First-principles data

BiGaPt2Zr2 (P-4m2); r2SCAN meta-GGA; bulk elastic modulus 139 GPa
Li2HF (R-3m); r2SCAN meta-GGA; bulk elastic modulus 53 GPa
B2Fe2Lu (I4/mmm); r2SCAN meta-GGA; bulk elastic modulus 194 GPa
LiLuS2 (R-3m); r2SCAN meta-GGA; bulk elastic modulus 54 GPa
Al2BaI6Se (P1); r2SCAN+rVV10; bulk elastic modulus 8 GPa
B4BeMn4 (Immm); r2SCAN meta-GGA; bulk elastic modulus 171 GPa
tetragonal scheelite bismuth vanadate; r2SCAN meta-GGA; bulk elastic modulus 138 GPa; vs experiment: BiVO4 (C2/c): bulk modulus = 150 GPa
YBO2Se (Cmc21); r2SCAN meta-GGA; bulk elastic modulus 57 GPa